{"formula": "C15 CaPd2", "sg": "Fd-3m, #227", "case": "structure optimized with r2SCAN", "xc": "r2SCAN + Boltzmann transport with a constant mean free path", "remark": "this method missed its lab check; the bands' parts of the mean Hall coefficient nearly cancel, so unequal scattering could change even its sign", "apparent charge-carrier density from the modulus of the mean Hall constant at 295 K [×10²² cm⁻³]": 6.18, "Hall mobility per nanometre of carrier mean free path (T = 295 K) [cm2/V·s]": 0.631}
{"formula": "H-transfer step from adsorbed BHCl2 to the Rh(211) surface, BHCl2* → BCl2* + H*", "xc": "optB88-vdW//rev-vdW-DF2", "remark": "not checked against measurements", "ΔE_rxn (species adsorbed separately) [eV]": -0.22}
{"formula": "electron-induced loss of a singly charged bromine cation from gas-phase CuClBr leaving neutral CuCl and 2 free electrons", "xc": "ωB97M-V//ωB97X-D3(BJ)", "remark": "not checked against measurements; the double hybrid and the other functionals disagree", "thermodynamic threshold (T = 0 K) [eV]": 13.70}
{"formula": "O-transfer step from adsorbed CHCHO to the Ru(10-11) surface, CHCHO* → C2H2* + O*", "xc": "harmonic transition-state theory on RPBE//rev-vdW-DF2", "lg(k_fwd/s⁻¹) at 200 °C": 7.0, "lg(k_fwd/s⁻¹) at 300 °C": 8.1, "lg(k_fwd/s⁻¹) at 400 °C": 8.8, "log10 kb (s⁻¹ per site, unit coverages) at 300 °C": -1.4}
{"formula": "bare copper(111)", "case": "(cyclopentadienyl)tris(dimethylamido)hafnium adsorbed on a full inhibitor layer of 2,2,6,6-tetramethyl-3,5-heptanedione (enol) (bound by Hthd → C11H19O2* + ½ H2; 1.3 per nm²), 1.48 nm² supercell, gas pressure 10 Pa", "xc": "transition-state theory on rev-vdW-DF2//r2SCAN+rVV10", "remark": "not checked against measurements; the inhibitors move aside, over an unknown barrier; with estimated vibrations", "base-10 logarithm of the equilibrium fractional coverage of the intact adsorbate at 250 °C, without reactions": -8.6}
{"formula": "HCHO(ads) on clean Ir(111)", "case": "0.98 intact molecules per nm²", "xc": "r2SCAN+rVV10", "remark": "this method missed its lab check; at best metastable, as a reacted form is lower in r2SCAN+rVV10", "adsorption energy (negative if bound) [eV]": -1.17}
{"formula": "Al-substituted perovskite SrTiO3 (1 Al_Ti + 1 H_i per 8 f.u.)", "case": "zero-stress geometry in P1, lowest-energy atomic arrangement found, axes chosen so that apc ≤ bpc ≤ cpc", "xc": "LDA", "remark": "not checked against measurements; the cell is polar, so this may be a frozen ferroelectric's response; omits the quantum motion that keeps real SrTiO3 non-polar; includes local shifts around the defects", "ionic polarisation using formal charges [μC/cm2]": 7.7}
{"formula": "reaction ScCp3(g) + 3 Al(CH3CH(CH2)CH3)3(g) → Al3Sc(s) + 3 CpH(g) + 3 CH3CH(CH3)CH3(g) + 6 CH3C(CH2)CH3(g)", "xc": "optB88-vdW//rev-vdW-DF2", "remark": "this method missed its lab check, putting depositions too far uphill", "reaction energy from total electronic energies [eV]": 4.05, "ΔG at 200 °C with each gas at 1 bar [eV]": -2.35, "ΔG at 300 °C with each gas at 1 bar [eV]": -3.58, "ΔG at 400 °C with each gas at 1 bar [eV]": -4.80}
{"formula": "α-quartz SiO2", "sg": "P3221", "case": "Al on Si's site next to F on O's site, charge 0, atom: O with 1 Si at 1.59 Å and 1 Al at 1.70 Å, 1.7 Å from the defect", "xc": "PBEsol ΔSCF on r2SCAN geometries", "remark": "such values missed their lab check", "O 1s XPS chemical shift relative to the defect-free host [eV]": -0.98}
{"formula": "the Σ9 (114)[1-10] symmetric tilt grain boundary in bcc Fe", "xc": "r2SCAN", "remark": "not checked against measurements", "Griffith work of fracture of the perfect crystal on the boundary planes [J m-2]": 5.13}
{"formula": "O interstitial in amorphous InGaZnO4", "case": "at a site where it rests at charge 0 as a peroxide ion, with O bonded to Ga at 1.94 Å, In at 2.21 Å, and O bonded to In at 2.10 Å, Zn at 2.17 Å, Fermi level at the conduction band minimum, against ½O2", "xc": "HSE06", "remark": "a learned potential made the glass; not checked against measurements, and a related check on crystals missed; a single hole may be bound too weakly; one site in one model", "formation energy in charge state -1 [eV]": 0.07}
{"formula": "an adlayer of atomic C on Al/Ni-terminated NiAl(110)", "case": "0.94 nm² cell", "xc": "rev-vdW-DF2", "remark": "not checked against measurements; the surface itself rearranges", "adlayer formation energy per adsorbate at 6.4/nm², with gaseous CH4 and H2 as reference states [eV]": 2.69, "adlayer formation energy per adsorbate at 8.5/nm², with gaseous CH4 and H2 as reference states [eV]": 2.78}
{"formula": "bare tungsten(110)", "case": "reaction Hf(NMe2)4 → C8H23HfN4* + H* (by C-H scission; Hf(NMe2)4 = tetrakis(dimethylamido)hafnium) at a full inhibitor layer of CF3COOH (bound by CF3COOH → C2OF3* + O* + ½ H2; 3.4 per nm²), less one molecule per cell,, 1.48 nm² supercell, gas pressure 10 Pa", "xc": "transition-state theory on r2SCAN+rVV10", "remark": "not checked against measurements; with estimated vibrations", "log10 γ (γ = reaction probability per collision) at 250 °C": 0.0}
{"formula": "organosilicate glass (SiCOH) with two methyl groups to three Si (modelled as Si27C18O45H54)", "case": "reaction Si-CH3 + HBr → Si-Br + CH4 of one molecule with one Si-CH3 bond, at one 1.83 Å bond picked for a low transition state, with the attacked Si bonded to 3 O and 1 C, and the leaving C to 3 H and 1 Si at angles of 110°, 110° and 113° to the bond", "xc": "r2SCAN on r2SCAN+rVV10 geometries", "remark": "not checked against measurements; the glass is a bond-switching model", "insertion energy of the intact molecule from the gas phase to a site beside the bond in the empty glass [eV]": -0.08}
{"formula": "clean silicon (001) surface with a 2×1 reconstruction", "case": "reaction Si3H8(g) → SiH(SiH3)2* + H* (dissociative adsorption) at the two atoms of one dimer (bare Si and bare Si), A = 2.36 nm² per surface cell", "xc": "RPBE//r2SCAN+rVV10", "remark": "not checked against measurements", "E_ads of the unreacted molecule (negative = bound) [eV]": 0.19, "E(product) − E(separated reactants) [eV]": -1.61}
{"formula": "gas-phase electron–CH3CHF collision process yielding the C2H3F⁺ fragment ion, a neutral H atom and 2 free electrons", "case": "parent molecule: 1-fluoroethyl radical", "xc": "CCSD(T)//ωB97X-D3(BJ)", "remark": "not checked against measurements", "thermodynamic threshold (T = 0 K) [eV]": 11.80}